Simulation summary

compound & space group & functional & remark & ΔH$_{mix}$ relative to AgF (P63/mmc) and KF (P63/mmc) [meV/atom] \\
\hline
potassium silver fluoride KAgF$_{2}$ & Pmma & DFT (r2SCAN) & doubtful: the cell and its end members may not have kept one structure & 39.45 \\